Calculated properties

Formula, Symmetry, Theory, Shear elastic modulus [GPa], Tensile modulus [GPa], Poisson ratio, Crystal density [g/cm^3], Bulk modulus B [GPa], Universal anisotropy index A^U
LaAuAl4Si2, R-3m, DFT (r2SCAN), 52.7, 133, 0.26, 5.08, 90.9, 0.33